DFT results

Compound & Case & Theory & Lowest optical phonon at the zone centre (negative if imaginary) [cm⁻¹] \\
\hline
fluorite-type nickel disilicide & +2.4% uniaxial strain parallel to [001] & GGA-PBEsol & 305.4 \\